Computed values

the gas-phase reaction NiCl2(cod) → NiCl2 + cod, cod: 1,5-cyclooctadiene | a collision-limit estimate on ωB97M(2)//PBE0-D3(BJ) (remark: not checked against measurements; a ground state's spin is unsure) | upper bound on log10(k∞/s⁻¹) at 200 °C 3.9 | upper bound on log10(k∞/s⁻¹) at 300 °C 6.4 | upper bound on log10(k∞/s⁻¹) at 400 °C 8.1